Computed values

Within rev-vdW-DF2, Mo(PhEt)2 adsorbed on Mo(110) (PhEt: ethylbenzene) (remark: this method missed its lab check on binding energies) is found to have a harmonic Gibbs free energy of adsorption at 10 Pa and 200 °C of -0.86 eV, a harmonic Gibbs free energy of adsorption at 10 Pa and 300 °C of -0.56 eV and a harmonic Gibbs free energy of adsorption at 10 Pa and 400 °C of -0.27 eV.
an interstitial H defect in the near-interface region of an amorphous HfO2/monolayer WS2 stack (0.4 Å into the monolayer WS2 from interface 2, bonded to 1 O at charge +1, bonded to 1 Hf at charge -1) was studied in HSE06+D3(BJ) (remark: one site in one model; this method missed its lab check), where its isotropic part of the 183W hyperfine tensor at the atom with the largest spin, charge state 0 equals 51.1 MHz.
the Al–C2H5 scission step Al[MeC(NMe)2](C2H5)* → Al[MeC(NMe)2]* + C2H5* on NiAl(110) (Al/Ni-terminated) (Me-amd: N,N'-dimethylacetamidinate) was studied in harmonic transition-state theory on RPBE//rev-vdW-DF2, where its log₁₀ of the forward rate constant kf (s⁻¹) at 200 °C equals 7.2, its log₁₀ of the forward rate constant kf (s⁻¹) at 300 °C equals 8.3, its log₁₀ of the forward rate constant kf (s⁻¹) at 400 °C equals 9.1 and its log₁₀(k_−1/s⁻¹), reverse step, per site with θ = 1 for each reacting adsorbate, T = 300 °C equals 8.0.
Within collision-limit rate theory on PBE0-D3(BJ)//ωB97X-D3(BJ), the gas-phase ligand exchange Ni(CH2CHCH2)Cp + AlCl3 → NiCpCl + Al(CH2CHCH2)Cl2 (remark: not checked against measurements; no saddle was found, and the real rate may be far lower; needs a change of spin, so may be far slower) is found to have a log10 of the upper-bound rate coefficient in cm³/(molecule·s) at the high-pressure limit (HPL) for the triplet route at 100 °C of -15.4, a log10 of the upper-bound rate coefficient in cm³/(molecule·s) at the high-pressure limit (HPL) for the triplet route at 200 °C of -13.8, a log10 of the upper-bound rate coefficient in cm³/(molecule·s) at the high-pressure limit (HPL) for the triplet route at 300 °C of -12.8 and a log10 of the upper-bound rate coefficient in cm³/(molecule·s) at the high-pressure limit (HPL) for the triplet route at 400 °C of -12.0.
Within ωB97X-D3(BJ), gaseous InF2I (name: difluoroiodoindium) is found to have a charge on the In atom from Hirshfeld population analysis (HPA) of 0.76 e, a Hirshfeld partial charge on each fluorine atom of -0.35 e and a charge on the I atom from Hirshfeld population analysis (HPA) of -0.07 e.
Within r²SCAN ΔSCF on r²SCAN+rVV10 geometries, a C atom (in C2H3O2; bonded to 2 O and C) of reacted acetic acid (split into C2H3O2 (on Hf) and H (on O)) on OH-terminated m-HfO2(001) (7.6 bridging OH nm⁻²) (adsorbate coverage of 0.95 per nm²) (remark: not checked against measurements; other products may be lower) is found to have an initial-state contribution to the C 1s core-level shift relative to C bonded to 2 O and C in gas-phase AcOH of 0.08 eV.
A complex of B at a substitutional site and the Fe interstitial in Si (charge +1, spin 2, about Cs symmetry, nucleus: Si with 1 B at 2.10 Å and 3 Si at 2.39 Å, 4.27 Å from the atom with the most spin) was studied in hybrid DFT (HSE06) (remark: the isotropic part lacks core polarization), where its ²⁹Si HFC Axx (principal value of smallest magnitude) equals -8.51 MHz, its middle principal silicon-29 HFC value by magnitude equals -8.63 MHz and its largest-magnitude principal component of A(²⁹Si) equals -12.2 MHz.
A surface O atom (bonded to 2 Zn, and to Zr of the adsorbate; accepting an H bond from O; 1.7 Å below the adsorbate-free surface's top heavy atom) beside intact adsorbed ZrCl4 on amorphous InGaZnO4 with a surface OH density of 6.9 nm⁻² (adsorbate coverage of 0.86 per nm²) was studied in HSE06 ΔSCF on r²SCAN+rVV10 geometries (remark: its lab check passed, but had no case like this; one small patch, and a learned potential made the glass; the surface is metastable, as it has a lower form; a bond of the surface opens), where its oxygen 1s ionisation energy referred to the adsorbate-free surface's vacuum level after calibration against a single measured line equals 534.54 eV and its XPS chemical shift of O 1s from the substrate component equals 0.01 eV.
Within r²SCAN+rVV10, the band of the O-H stretch of weakly hydrogen-bonded OH bonded to Si (one mode per cell) at the reacting site before the step O-H* + Si(nPr)Cl3 → O-SiCl3* + C3H8 on α-cristobalite SiO2(101) surface with 4.9 single silanol groups per nm² (in-plane cell area of 1.6 nm²) (remark: such values missed their lab check in r2SCAN+rVV10; rough for a hydrogen-bonded group) is found to have a ν_anh (Morse estimate) of 3500 cm-1.
Al on N's site in TiN (Fm-3m) was studied in RPBE on r²SCAN geometries (remark: not checked against measurements), where its defect formation energy of dissolved Al, chemical potentials set by bulk Al and N2 equals 7.91 eV.
Within DFT (r2SCAN), Si substituting on the Mo site at the (211) twin interface in C11b-type MoSi2 (substituting on the most compressed Mo site, one antisite atom per 0.85 nm²) (remark: not checked against measurements) is found to have an E_seg vs. substitutional solute in bulk MoSi2 (E_seg < 0: segregation favored) of -1.24 eV.
A C atom (in CH3; bonded to 3 H, and to Ir of the surface) of the adsorbed product of the step Pt(MeCp)Me3 → Pt(MeCp)Me2* + Me* on Ir(111) (clean surface) (adsorbate coverage of 0.98 per nm²) was studied in r²SCAN+rVV10 (remark: the product may have lower forms), where its r(C-H) equals 1.09 Å, its distance from adsorbate C to the bonded surface Ir atom equals 2.11 Å and its vertical position with respect to the top non-H surface atom prior to adsorption equals 2.2 Å.
CH3CHCH2* decomposition to CH2CHCH2* + H* over Co/Si-terminated CoSi(100) with 15.4 atoms/nm² of predeposited silicon (in-plane cell area 1.17 nm²) was studied in harmonic transition-state theory on rev-vdW-DF2 (remark: this method missed its lab check on clean surfaces' barriers; the barrier may be too high, as the path starts above the reactants' lowest state; the surface itself rearranges; the layer rearranges into a higher form than its reference, and a lower one may exist), where its common logarithm of the reaction probability per molecule striking the surface from the gas at 300 °C equals -4.0.
Within HSE06 + Boltzmann transport with a constant mean free path, Re2SbO6 (C2/c, no. 15) (r2SCAN-relaxed structure, b < c < a) (remark: the same calculation in r2SCAN missed its lab check; so anisotropic that a polycrystal's value can lie far from the mean; numerically unsure, as it hardly conducts in one direction) is found to have an apparent carrier conc. n_Hall at 295 K (from magnitude of avg. RH) of 1.20 ×10²² cm⁻³.
Within DFT (r2SCAN), layered hexagonal (held flat) AlN with Sc on 41.7% of the cation sites (clamped to the wurtzite phase's (0001) plane at +2% biaxial strain, one quasi-random Al28Sc20N48 cell) (remark: not checked against measurements) is found to have an a lattice parameter of 3.373 Å and a c-axis length of 4.423 Å.
Within hybrid DFT (HSE06), As on C's site next to a vacancy of C in C (Fd-3m) (charge +1, spin 1, about D3d symmetry) (remark: such values missed their lab check; not corrected for spin contamination) is found to have a spin-spin contribution to the zero-field splitting D of 966 MHz and an absolute value of the rhombic ZFS parameter E (spin-spin part) of 0.00 MHz.